PET-OMat-S (machine-learned potential) run on C2GeSi2Sn (11-20) surface (space group P3m1, trigonal), 5.2 Å slab finished: surface energy γ = 0.94 J m⁻²
PBE run on O7RuSr3V (space group I4mm, tetragonal), neutral vanadium self-interstitial, 24 atoms per supercell finished: largest atomic shift in the host crystal = 0.585 Å